{"compound": "ordered Cd0.8Zn0.2S0.6Se0.4", "space_group": "R3m", "method": "HSEsol", "computed lowest direct bandgap [eV]": 1.676, "hole effective mass (harmonic mean over directions) [m₀]": 0.391}
{"compound": "SrSbPO6", "space_group": "P312", "system": "lattice parameters set to SrSbAsO6 values", "method": "LDA", "computed lowest direct bandgap [eV]": 2.984}
{"compound": "Tl3VO4 (thallium vanadium oxide)", "space_group": "Imm2", "system": "uniaxially strained by -0.75% along [100]", "method": "evGW@r2SCAN", "remark": "doubtful: the step to a band edge, which was taken from another method's bands, may not hold here", "computed bandgap energy [eV]": 3.89}
{"compound": "TaMoB2 (tantalum molybdenum boride)", "space_group": "Amm2", "method": "r2SCAN", "bulk resistivity at room temperature [uOhm cm]": 15.1}